AuCuAl in Ama2, No. 40, substitutional Pd on the Au site, 1 in every 12 substituted by optPBE-vdW (remark: doubtful: it includes the strain energy of another functional's geometry) → substitution energy -0.7 eV